Calculated properties

1. CCHCHCHCC* on Mo(111): RPBE//rev-vdW-DF2 (remark: the same calculation in rev-vdW-DF2 missed its lab check) E_f (vs. CH4(g), H2(g)) 6.78 eV
2. Ru(acac) adsorbed on Ru(10-15), acac: acetylacetonate: optB88-vdW//rev-vdW-DF2 (remark: the same calculation in rev-vdW-DF2 missed its lab check) energy of formation from Ru(s), CH4(g), H2O(g) and H2(g) 3.26 eV
3. F at an interstitial site in a-InGaZnO4, at a site where it rests at charge -1 as a fluoride ion, with F bonded to Zn at 1.95 Å, Ga at 2.06 Å, Zn at 2.43 Å, Fermi level at the conduction band minimum, against ½F2: DD-PBE0 (remark: a learned potential made the glass; not checked against measurements; one site in one model; includes a lasting rearrangement of the glass) E_f (q = -1) -3.53 eV
4. N-precovered Rh(111) (4.0 N per nm²) with adsorbed CH2C(O)CHC(CH)O, 1.01 nm² cell: optB88-vdW//rev-vdW-DF2 (remark: the same calculation in rev-vdW-DF2 missed its lab check on clean surfaces) formation energy referenced to gas-phase CH4, H2O and H2 5.93 eV, adsorption energy difference from the bare surface (positive if weaker) 0.46 eV
5. CCHCHCHCCHC* on Ir(111): rev-vdW-DF2 (remark: this method missed its lab check) E_f (vs. CH4(g), H2(g)) 6.51 eV